Calculated properties

When an As dangling bond (backed by two Ga) near the interface of Al2O3 on As-terminated GaAs(001) (0.7 Å into the GaAs from interface 1, the upper As-terminated (001) face of GaAs against Al2O3, total charge +1, reaction: As-H → bare As + H in a nearby bond) is calculated with r²SCAN + harmonic transition-state theory (remark: one path at one site in one model; a route with other bond changes is lower; the bonds that change differ from those named; only H's modes are counted; no tunnelling; not checked against measurements), the forward kinetic isotope effect, k$_{H}$/k$_{D}$, at 125 °C is 2.7, the forward kinetic isotope effect, k$_{H}$/k$_{D}$, at 400 °C is 1.9, the hydrogen/deuterium rate ratio of the back reaction at 125 °C is 2.5 and the hydrogen/deuterium rate ratio of the back reaction at 400 °C is 1.8.

When an H atom (neighbours Ga at 1.58 Å (which has 3 O), Zn at 1.89 Å (4 O); nearest O at 2.71 and 2.74 Å) at an O vacancy holding one H (charge -1; as H on metal; the missing O was bonded to 1 Ga and 3 Zn; nearest metals Zn at 1.7 Å, Ga at 2.1 Å, Zn at 2.5 Å, Zn at 2.8 Å and In at 2.8 Å) in amorphous indium gallium zinc oxide with an atomic ratio of In:Ga:Zn = 2:1:2 is calculated with r²SCAN (remark: such values missed their lab check, which had only other elements; a learned potential made the glass; it may ionize in a larger cell; metals trap two of the electrons, and in HSE06 such forms are almost never as stable as charge +1), the C_Q(²H) is 0.081 MHz and the EFG asymmetry parameter η is 0.18.

We ran rev-vdW-DF2//r²SCAN+rVV10 on initially bare Rh(111), after adsorbing 1.3 O per nm² (0.75 nm² cell) (remark: its electronic state is in doubt; r2SCAN+rVV10 missed its lab check on level shifts; r2SCAN+rVV10's magnetism here may be an artefact) and found that its E$_{vac}$ − E$_{F}$ is 5.59 eV and its Φ(modified) − Φ(unmodified) is 0.15 eV.

We ran HSE06-D3(BJ)//r²SCAN+rVV10 on the reaction N-H* + MnCp2 → N-Mn(C5H5)* + CpH (first ligand exchange) on beta-Si$_{3}$N$_{4}$ (0001) surface, 6.0 NH$_{2}$/nm² + 6.0 NH/nm² (lateral cell area of 1.50 nm²) (remark: r2SCAN+rVV10 missed its lab check on barriers) and found that its surface reaction barrier from the adsorbed reactant, E$_{act}$ is 1.33 eV, its transition state energy with respect to the isolated reactants is 0.29 eV, its reverse reaction barrier relative to the adsorbed product state is 0.33 eV and its energetic span of the reaction path, desorption included (largest rise from any state to a later one) is 1.33 eV.

When an O atom (bonded to 2 In and 2 Ga; 3.06 Å from the defect) at interstitial H (charge +1; as a hydroxyl; nearest metals Ga at 2.5 Å, Ga at 2.5 Å, Zn at 2.9 Å, In at 3.0 Å and In at 4.0 Å) in amorphous In-Ga-Zn oxide (In:Ga:Zn = 1:2:1) is calculated with HSE06 on r²SCAN geometries (remark: such values missed their lab check; a learned potential made the glass; includes a lasting rearrangement of the glass), the ¹⁷O QCC (C_Q) is -3.02 MHz.

We ran LAK on r²SCAN geometries on cubic BN (F-43m) with C on 3.12% of the N sites (2.7×10²¹ cm⁻³) (periodic array of neutral dopants, at the undoped r2SCAN lattice, site symmetry -43m, no spin-orbit coupling) (remark: not checked against measurements; another form is close in energy, and other methods may prefer it) and found that its host-core-aligned shift of the valence band maximum (VBM) with doping is 0.368 eV, its valence-band-edge spectral weight after doping is 85 %, its proportion of the VBM wavefunction residing on C is 11 %, its ΔE$_{C}$ on doping (host-core aligned) is 0.114 eV, its conduction-band-edge spectral weight after doping is 99 % and its C share of the CB edge is 0.8 %.

When H_O in a-InYO (In:Y = 5:1) (site average, E$_{F}$ at the conduction-band edge, referenced to ½O$_{2}$ and ½H$_{2}$) is calculated with HISS (remark: a learned potential made the glass; not checked against measurements), the ΔE$_{f}$ (charge +1) is 3.85 eV.

We ran r²SCAN on the N$_\text{O}$-Si$_\text{Zn}$ complex in wurtzite ZnO in P6$_{3}$mc, hexagonal (charge +1, Cs symmetry, local vibrational mode: the 10th highest of 10, in a phonon gap) (remark: its lab check passed, but had no case like this) and found that its harmonic wavenumber ν̃ is 301 cm-1, its harmonic wavenumber for ²⁸Si → ³⁰Si isotopic substitution at the Si atom of the defect is 299 cm-1 and its harmonic LVM frequency (defect nitrogen as ¹⁵N instead of ¹⁴N) is 300 cm-1.